Simulation summary

Compound  Symmetry  Theory  Volume [Å³ per atom]
Pb$_{2}$Ga(SeO$_{3}$)$_{2}$BrF$_{2}$  P2$_{1}$  r²SCAN  16.2
NaMo$_{6}$Cl$_{13}$  P$\bar{1}$  r2SCAN+U+rVV10  23.8
Y$_{3}$ScAs$_{4}$  Cmmm  r²SCAN  23.7
Ga$_{2}$Te$_{2}$IBr  Cm  r2SCAN+rVV10  35.4
K$_{12}$O$_{3}$SI$_{4}$  Im$\bar{3}$m  r2SCAN+rVV10  31.8
CuAg$_{8}$  I4/mmm  r²SCAN  16.6
SrIn$_{5}$  Cmmm  r²SCAN  27.7
Pb(SeH)I  P6$_{3}$mc  r2SCAN+rVV10  30.8
Mn$_{4}$Co$_{5}$Zn  P4/mmm  r²SCAN  11.5
Sr$_{2}$PdRhN$_{2}$  Pmmm  r²SCAN  18.6
Y$_{2}$Cu$_{2}$Si  C2/c  r²SCAN  18.9
Eu$_{2}$H$_{3}$I  P$\bar{3}$m1  r²SCAN  18.5